wurtzite CdS (P63mc), (11-20) surface | DFT-r2SCAN | molecular H2 adsorption energy (DFT, r2SCAN): -0.06 eV
Ti8C4N3 (C2/m), (001) slab | DFT-r2SCAN | molecular H2 adsorption energy (DFT, r2SCAN): -0.18 eV
Co2MnAl (Fm-3m), (110) surface | DFT-r2SCAN | molecular H2 adsorption energy (DFT, r2SCAN): -0.11 eV
Cu3TiS4 (P-43m), (100) surface | DFT-r2SCAN | molecular H2 adsorption energy (DFT, r2SCAN): -0.67 eV
Li13Ni9O22 (P-1), (10-1) surface | DFT-r2SCAN | molecular H2 adsorption energy (DFT, r2SCAN): -0.15 eV
Ba4ZnO (Cmcm), (100) slab | DFT-r2SCAN | molecular H2 adsorption energy (DFT, r2SCAN): -0.09 eV
PbTiO4 (P2/c), (010) surface | DFT-r2SCAN | molecular H2 adsorption energy (DFT, r2SCAN): -0.09 eV
Ti4ON (I41md), (101) surface | DFT-r2SCAN | molecular H2 adsorption energy (DFT, r2SCAN): -0.32 eV